Computed values

We ran PBEsol on a (110)-oriented B3 lithium chloride surface (3.8 Å thick film) and found that its surface energy is 0.2 J/m².

We ran PET-OMat-S (machine-learned potential) on LaTiAlGe2 [I-4m2] and found that its bulk modulus is 83 GPa.

We ran MS1 on a (010)-oriented Ni₃Si₄ surface [C2/m, no. 12] (7.2 Å thick film) and found that its work function is 5.0 eV.

We ran r²SCAN on a (111) film of Hf3Si (about 7 Å thick, with Nb for the outermost Hf) and found that its work function is 4.5 eV.

When CSi₂Ge [Pmn2₁, no. 31] is calculated with r2SCAN+rVV10, the density of states within about 0.4 eV of the Fermi level is 0.072 states/eV per atom.

When MgZr₃Sc₃Sn [Pm, no. 6] is calculated with LDA (remark: doubtful: it includes the strain energy of another functional's geometry), the energy of mixing from MgZr6Sn and MgSc6Sn in the P-6m2 structure is 25.32 meV/atom.

When NiCd₃ [Pm3̄m, no. 221] is calculated with revTPSS, the density of states within about 0.4 eV of the Fermi level is 0.443 states/eV per atom.

We ran vdW-DF-cx on oxygen-site silicon (Si_O) (site 1 of 2) in SrNi₄O₈ [R3̄m, no. 166] (1-in-16 replacement) and found that its density of states within about 0.4 eV of the Fermi level is 0.524 states/eV per atom, its spin polarisation near the Fermi level is 28.54 %, its net spin moment of the cell is 7.899 μB and its largest spin moment on one atom is 1.332 μB.

When a neutral hafnium-on-germanium antisite defect (Hf_Ge) in HfIrGe [P6₃mc, no. 186] (cell size N_atoms = 36) is calculated with HSE06, the density of states within about 0.4 eV of the Fermi level is 0.393 states/eV per atom.

When a neutral Zr vacancy in CrTi2ZrN4 [P4/mmm] (32-atom cell) is calculated with HSE06 (remark: doubtful), the net spin moment of the cell is 12.13 μB.

We ran LDA on AlSn₄ [Ccce, no. 68] (remark: doubtful: it includes the strain energy of another functional's geometry) and found that its formation energy is 0.1 eV per atom.

When zinc-site magnesium (Mg_Zn) (6-fold site) in ScZn₂ [P6₃/mmc, no. 194] (1-in-24 replacement) is calculated with AM05, the density of states within about 0.4 eV of the Fermi level is 0.886 states/eV per atom.

We ran LDA on PdGeSe [Pca2₁, no. 29] (remark: doubtful: it includes the strain energy of another functional's geometry) and found that its formation energy is -0.5 eV per atom.

We ran r²SCAN on chalcopyrite cadmium germanium arsenide and found that its calculated gap between filled and empty levels is 0.078 eV.

We ran r²SCAN on a (100)-oriented IrNi surface [I4₁/amd, no. 141] (3.6 Å thick film) and found that its density of states within about 0.2 eV of the Fermi level is 1.804 states/eV per atom.

We ran HSE06 on oxygen-site selenium (Se_O) (site 5 of 6) in bismuth tetratitanate [P1̄, no. 2] (1-in-22 replacement) (remark: doubtful: the cells may differ in a second way, such as a distortion that only some of them made, so their differences needn't come from the stated change) and found that its lattice constant a is 14.44 Å, its lattice constant b is 4.216 Å, its lattice constant c is 10.04 Å, its mean distance from the doped site to its 3 nearest neighbours is 2.542 Å and its change in volume per atom is 9.583 %.